Q: What does a switching path (energies and Berry phases in r²SCAN+rVV10) give for BiFNiO2 [No. 8]?
A: The ideal switching field is 65.1 MV/cm.